Calculated properties

ZnRh<sub>3</sub> (space group P-6m2, #187) by GGA-PBEsol → ρλ perpendicular to the c-axis 5.454 10⁻¹⁶ Ω m², ρλ figure of merit for c-axis transport 9.561 10⁻¹⁶ Ω m²